First-principles data

DFT (PBEsol) run on Co4 Hf1 V3 (Im3̄m) finished: formation energy = -0.09 eV/atom